At the r2SCAN level, Co2 Ga2 Sr1 in Fddd shows a mean Bader charge (Sr) of 1.38 e, a mean Bader charge (Co) of -0.45 e and a mean Bader charge (Ga) of -0.24 e.

At the r2SCAN level, Ir2 Mg1 Si1 in Fm-3m shows a colour CIELAB (L*) of 72, a colour CIELAB (a*) of 2, a colour CIELAB (b*) of 3 and a colour CIELAB (C*) of 4.

At the r2SCAN+U shifted to the HSE06 gap level, F7 O5 V4 in P1 shows an onset of direct absorption at 1 per μm of 2.84 eV, a calculated onset above band gap of 0.00 eV, an onset of direct absorption at 10 per μm of 2.95 eV, a direct absorption at 589 nm of 0.00 per μm and an efficiency of an ideal solar cell 0.5 μm thick by direct absorption of 6.4 %.

At the r2SCAN+rVV10 shifted to the HSE06 gap level, C8H12Br4 in P21/c shows an onset of direct absorption at 1 per μm of 6.00 eV, a calculated onset above band gap of 0.12 eV, an onset of direct absorption at 10 per μm of 6.29 eV, a direct absorption at 589 nm of 0.00 per μm and an efficiency of an ideal solar cell 0.5 μm thick by direct absorption of 0.0 %.